* Hf2NiGeSi in C2/m, no. 12: PET-OMat-S (machine-learned potential) bulk modulus 154 GPa